r²SCAN with HSE06 band edges gives the Cd_K defect in K2Cd(SeO3)2 in R-3m a unpaired electrons (charge +1) of 0.00, a unpaired electrons (charge 0) of 1, a unpaired electrons (charge -1) of 0.00 and a unpaired electrons (charge -3) of 0.00.
r²SCAN with HSE06 band edges gives the La_Pt defect in La2MgPtO6 in P21/c (remark: further charges may be stable) a unpaired electrons (charge 0) of 1 and a unpaired electrons (charge -1) of 0.00.
r²SCAN+rVV10 with HSE06 band edges predicts that the N_Se defect in Mg2CdZnSe4 in I-42m has a unpaired electrons (charge +1) of 0.00, a unpaired electrons (charge 0) of 1 and a unpaired electrons (charge -1) of 0.00.
r²SCAN+rVV10 with HSE06 band edges gives the Br_S defect in RhSF in P3m1 a unpaired electrons (charge +1) of 0.00, a unpaired electrons (charge 0) of 1 and a unpaired electrons (charge -1) of 2.
r²SCAN with HSE06 band edges predicts that the Si_Zr defect in HfZrO4 in Cmmm (remark: further charges may be stable) has a unpaired electrons (charge +2) of 0.00, a unpaired electrons (charge +1) of 1 and a unpaired electrons (charge 0) of 0.00.
r²SCAN with HSE06 band edges gives the V_Ga defect in Zn2GaPN4 in I-4 a unpaired electrons (charge +3) of 0.00, a unpaired electrons (charge +1) of 0.00, a unpaired electrons (charge 0) of 3, a unpaired electrons (charge -1) of 2, a unpaired electrons (charge -2) of 1 and a unpaired electrons (charge -3) of 0.00.
r²SCAN with HSE06 band edges predicts that the Ru_i defect in WO3 in P21/c (remark: further charges may be stable) has a unpaired electrons (charge +4) of 2, a unpaired electrons (charge +3) of 1 and a unpaired electrons (charge +2) of 0.00.
r²SCAN with HSE06 band edges predicts that the Ge_Zr defect in CaZrGeO5 in P-1 (site at 0 0 0, multiplicity 1, Wyckoff letter a) (remark: further charges may be stable) has a unpaired electrons (charge +1) of 1 and a unpaired electrons (charge 0) of 0.00.
r²SCAN with HSE06 band edges gives the Mg_Al defect in Al2CS in P-4m2 a unpaired electrons (charge 0) of 1 and a unpaired electrons (charge -1) of 0.00.
r²SCAN with HSE06 band edges gives the Fe_Ti defect in anatase (TiO2) (remark: further charges may be stable) a unpaired electrons (charge +1) of 3, a unpaired electrons (charge 0) of 4, a unpaired electrons (charge -1) of 5 and a unpaired electrons (charge -2) of 4.
r²SCAN with HSE06 band edges gives interstitial O in α-Ga4GeO8 in C2/m a unpaired electrons (charge +2) of 0.00, a unpaired electrons (charge +1) of 1, a unpaired electrons (charge 0) of 0.00 and a unpaired electrons (charge -2) of 0.00.
r²SCAN with HSE06 band edges gives the Al_Cu defect in CuAlSeS in I212121 (remark: further charges may be stable) a unpaired electrons (charge +2) of 0.00, a unpaired electrons (charge 0) of 0.00 and a unpaired electrons (charge -1) of 1.